Computed values

| compound | functional | remark | work of separation without relaxation [J m-2] | equilibrium interlayer distance d$_{eq}$ [Å] | work function Φ of the contact [eV] | vacuum-level shift ΔE$_{vac}$ upon sheet adsorption [eV] |
|---|---|---|---|---|---|---|
| monolayer PdS$_2$ in contact with Ag(110) | r²SCAN+rVV10 | - | 0.827 | 2.31 | 4.23 | 0.198 |
| monolayer MoSi$_2$N$_4$ in contact with Tl(10-10) | r²SCAN+rVV10 | - | 0.296 | 3.24 | 3.67 | -0.0930 |
| monolayer WSSe (Se side down) on CoSi2(111) | r²SCAN+rVV10 | - | 0.372 | 3.25 | 5.29 | 0.390 |
| monolayer WSe2 on Pt(100) | r²SCAN+rVV10 | - | 1.32 | 2.42 | 5.79 | -1.28 |
| monolayer HfS2 on Ti3C2Cl2 | r²SCAN+rVV10 | - | 0.244 | 3.32 | 4.52 | 0.614 |
| monolayer HfS2 on Ni(111) | r²SCAN+rVV10 | - | 1.30 | 2.02 | 5.03 | 0.0845 |
| monolayer MoSSe (S side down) in contact with Mo(110) | r²SCAN+rVV10 | - | 1.99 | 2.21 | 4.67 | -0.425 |
| monolayer MoS2 on Zr(0001) | r²SCAN+rVV10 | the sheet didn't stay whole | 3.20 | 1.80 | 4.42 | 0.471 |
| monolayer WSSe (Se side down) in contact with Al(100) | r²SCAN+rVV10 | - | 0.362 | 3.41 | 4.40 | 0.660 |
| monolayer GeSe in contact with Ga(010) | r²SCAN+rVV10 | the sheet didn't stay whole | 1.13 | 2.55 | 4.83 | -0.379 |